Computed values

| Crystal | Space group | Case | Theory | Specific surface energy [J m-2] |
|---|---|---|---|---|
| Ba8Mg | I4/mmm | (101) surface, 9.0 Å film | DFT-r2SCAN | 0.37 |
| CdCN2 | I-42d | (110) surface, 10.3-Å-thick slab | PET-OMAD-S (machine-learned potential) | 0.28 |